First-principles data

Mg6PtAu5 [Immm]; r2SCAN; DOS at EF with SOC: 0.30 per eV per atom
Pd8In2Sb [C2/m]; r2SCAN; DOS at EF with SOC: 0.42 per eV per atom
Ca3LaIr2 [C2/m]; r2SCAN; DOS at EF with SOC: 0.54 per eV per atom; binding energy per atom relative to free atoms (SOC included): 4.24 eV atom⁻¹
Ba4GaBi [C2/c]; r2SCAN; DOS at EF with SOC: 0.41 per eV per atom
Mg5RhAu [P4/mmm]; r2SCAN; DOS at EF with SOC: 0.40 per eV per atom
CaAu2 [Imma]; r2SCAN; DOS at EF with SOC: 0.31 per eV per atom
YAgAuAl [F-43m]; r2SCAN; DOS at EF with SOC: 0.36 per eV per atom
La3Pt4P4 [Immm]; r2SCAN; DOS at EF with SOC: 0.35 per eV per atom; binding energy per atom relative to free atoms (SOC included): 5.45 eV atom⁻¹
PdAg4Au7 [P-1]; r2SCAN; DOS at EF with SOC: 0.26 per eV per atom
Am5S6 [C2/m]; r²SCAN+rVV10; DOS at EF with SOC: 0.76 per eV per atom
Sn4Bi3 [R-3m]; r²SCAN+rVV10; DOS at EF with SOC: 0.45 per eV per atom
Cu4Au4Zn3 [Immm]; r2SCAN; DOS at EF with SOC: 0.27 per eV per atom